Simulation summary

Within RPBE//r2SCAN+rVV10, the reaction SiH3CH3(g) → SiH2CH3* + H* (dissociative adsorption) at the two atoms of one dimer (bare Si and bare Si) on Si(001)-(2×1) with all other surface sites capped by Br (2.36 nm² cell) (remark: not checked against measurements) is found to have an adsorption energy prior to reaction, negative for binding of -0.01 eV and an E_rxn (product vs. separated reactants) of -1.51 eV.

The etch step (*O)SiF3 + H(g) → *OH + SiF3(g) (H• breaking the last Si-O back bond, from the O side; once the site has reacted with 2 HF) on (101) face of low cristobalite (SiO2) bearing 4.9 F atoms per nm² (1.63 nm² cell) was studied in RPBE//r2SCAN+rVV10 (remark: not checked against measurements), where its pre-reaction adsorption energy (negative = favorable) equals 0.10 eV, its relative energy of the separated products (separated reactants = 0) equals 0.24 eV, its reaction energy ΔE at the most favourable site found (isolated reactants to isolated products) equals 0.09 eV and its reaction energy from separated reactants to adsorbed products equals 0.33 eV.

Within r2SCAN+rVV10, the ligand transfer O* + TiF4 → O-TiF3* + F*, which hands F to a top Zn atom (originally bonded to 3 O) on pristine wurtzite ZnO(10-10) (1.34 nm² cell) (remark: not checked against measurements) is found to have a pre-reaction adsorption energy, negative for a bound state of -2.48 eV.

The reaction O-H* + Hf(MeCp)2Me(OMe) → O-Hf(MeCp)2(OMe)* + CH4 (first ligand exchange) on hydroxylated (-111) surface of monoclinic HfO2, bearing 2.3 terminal and 2.3 bridging OH groups per square nanometre (1.31 nm² cell) was studied in RPBE//r2SCAN+rVV10 (remark: not checked against measurements), where its adsorption energy prior to reaction, negative for binding equals 1.45 eV and its reaction energy ΔE, separated reactants → separated products, at the most favorable site found equals -1.04 eV.

The reaction AsH3(g) → AsH2* + H* (dissociative adsorption; AsH2 goes to the Si atom and H to the Ge atom) at the two atoms of one dimer (bare Si and bare Ge) on Si(001)-(2×1) with all other surface sites capped by H (2.36 nm² cell) was studied in ωB97M-V//r2SCAN+rVV10 with a CCSD(T) cluster correction (remark: not checked against measurements), where its adsorption energy prior to reaction, negative for binding equals -0.88 eV and its E_rxn (product vs. separated reactants) equals -2.32 eV.

The reaction N-H* + SiMe3Cl → N-SiMe3* + HCl (first ligand exchange) on (0001) surface of β-Si3N4 covered by 6.0 NH2 and 6.0 NH per nm² (1.50 nm² cell) was studied in ωB97M-V//r2SCAN+rVV10 with a CCSD(T) cluster correction (remark: not checked against measurements), where its adsorption energy prior to reaction, negative for binding equals -0.47 eV, its reaction energy after desorption of the gaseous product, relative to the separated reactants equals 0.21 eV, its reaction energy from separated reactants to adsorbed products, before desorption equals 0.09 eV and its desorption energy of the gaseous product equals 0.12 eV.

The reaction O-H* + HfCl4 → O-HfCl3* + HCl (first ligand exchange) on 4H-SiC(0001), with one OH on each top Si atom (0.98 nm² cell) was studied in RPBE//r2SCAN+rVV10 (remark: not checked against measurements; on the hexagonally stacked one of this polytype's two terraces), where its adsorption energy prior to reaction, negative for binding equals 0.76 eV, its reaction energy after desorption of the gaseous product, relative to the separated reactants equals 0.18 eV, its reaction energy from separated reactants to adsorbed products, before desorption equals 0.18 eV and its desorption energy of the gaseous product equals 0.00 eV.

Within HSE06-D3(BJ)//r2SCAN+rVV10, the reaction SiH4(g) → SiH3* + H* (dissociative adsorption) at the two atoms of one dimer (bare Ge and bare Ge) on clean germanium (001) 2×1 surface under an equibiaxial in-plane strain of −3.0% (2.41 nm² cell) (remark: not checked against measurements) is found to have an adsorption energy prior to reaction, negative for binding of -0.42 eV and an E_rxn (product vs. separated reactants) of -1.59 eV.

Within HSE06-D3(BJ)//r2SCAN+rVV10, the reaction Zn(CH3)2(g) → ZnCH3* + CH3* (dissociative adsorption; ZnCH3 goes to the As atom and CH3 to the Ga atom) at two bonded surface atoms (bare Ga and bare As) on clean GaAs(110) (1.35 nm² cell) (remark: not checked against measurements) is found to have an adsorption energy prior to reaction, negative for binding of -0.66 eV and an E_rxn (product vs. separated reactants) of -1.57 eV.

Within rev-vdW-DF2//r2SCAN+rVV10, the reaction AsH3(g) → AsH2* + H* (dissociative adsorption) at the two atoms of one dimer (bare Si and bare Si) on clean Si(001)-(2×1) with one As atom in the nearest equivalent top-layer site not bonded to the reaction site (2.36 nm² cell) (remark: not checked against measurements; the adsorbed state is at another site) is found to have an adsorption energy prior to reaction, negative for binding of -0.87 eV.

The etch step ClF3(g) → ClF2 (near the surface, with no covalent bond to it) + F (on 1 B), where the ClF2 is held as an anion (ClF3 breaking its Cl-F bond) on monolayer h-BN (1.35 nm² cell) was studied in r2SCAN+rVV10 (remark: not checked against measurements), where its pre-reaction adsorption energy (negative = favorable) equals -0.42 eV and its energy of reaction (infinitely separated reactants to product) equals -0.10 eV.

The ligand transfer F* + AlCl2(CH3) → Cl* + AlFCl(CH3), which hands Cl to a top Zr atom (originally bonded to 6 F) on (100)-oriented β-ZrF4 surface (1.54 nm² cell) was studied in RPBE//r2SCAN+rVV10 (remark: not checked against measurements), where its pre-reaction adsorption energy, negative for a bound state equals 0.03 eV, its ΔEr from isolated reactants to desorbed products equals 0.16 eV, its reaction energy from the separated reactants to the adsorbed products, before desorption equals -0.03 eV and its product desorption energy equals 0.19 eV.